{"compound": "BiK₄Sb₃S₄Se₄", "space_group": "Cm", "method": "r²SCAN0", "remark": "doubtful: it includes the strain energy of another functional's geometry", "energy of mixing from KBiSSe and KSbSSe in the Cm structure [meV/atom]": 7.429}